Al1 As1 [F-43m] (sheared along [001] on (110), cell otherwise free to relax) was studied in r2SCAN, where its Al-As bond length (most elongated bond of this type) under a shear strain of 17.5% equals 2.576 Å, its Al-As bond length (most elongated bond of this type) under a shear strain of 21% equals 2.612 Å, its Al-As bond length (most elongated bond of this type) under a shear strain of 24.5% equals 2.654 Å, its Al-As bond length (most elongated bond of this type) under a shear strain of 28% equals 2.701 Å, its Al-As bond length (most elongated bond of this type) under a shear strain of 28.9% equals 2.706 Å and its Al-As bond length (most elongated bond of this type) under a shear strain of 29.8% equals 2.711 Å.